Calculated properties

heavily thallium-doped β-Ga₂O₃ (C2/m) with dopants occupying 4.17% of the gallium sites (1.6×10²¹ atoms/cm³), periodic array of neutral dopants, site beside 6 O, at the undoped r2SCAN lattice, site symmetry m
functional: r²SCAN
remark: not checked against measurements
lattice strain along a if the cell were freed: 0.661 %
lattice strain along b if the cell were freed: 0.849 %
lattice strain normal to a and b if the cell were freed: 0.392 %
dopant lattice expansion coefficient β = (Δa/a)/N: 4.00 Å^3
theoretical E_g(strained) − E_g(unstrained) for the dopant-induced lattice strain alone: -0.149 eV

gaseous AsH2(OSiMe3)⁺, doublet, cation of: (trimethylsiloxy)arsine
functional: ωB97X-D3(BJ)
zero-point energy: 3.596 eV

β-phase Si₃N₄(0001) covered by 6.0 OH and 6.0 NH per nm², reaction OH* + Hacac → acac* + H2O (Hacac = acetylacetone (enol)), lateral cell area 1.50 nm², under 10 Pa of gas
functional: transition-state theory on optB88-vdW//r2SCAN+rVV10
remark: r2SCAN+rVV10 missed its lab check on sticking probabilities; the slab has a lower form
log₁₀ of the net reaction rate per surface site (s⁻¹) at 150 °C, side reactions ignored: -16.5
log₁₀ of the net reaction rate per surface site (s⁻¹) at 250 °C, side reactions ignored: -13.6
log₁₀ of the net reaction rate per surface site (s⁻¹) at 350 °C, side reactions ignored: -11.7
log₁₀ of the net reaction rate per surface site (s⁻¹) at 450 °C, side reactions ignored: -10.2

heavily hafnium-doped β-Ga₂O₃ (C2/m) with dopants occupying 8.33% of the gallium sites (3.2×10²¹ atoms/cm³), charge-neutral periodic doping, site bonded to 6 oxygen atoms, cell fixed to the undoped r2SCAN lattice, no spin-orbit interaction
functional: r²SCAN
remark: not checked against measurements
impurity scattering potential for electrons (rms matrix element times cell volume) at q = 0.87 Å⁻¹ and 1.74 eV from the conduction band edge: 17 eV Å³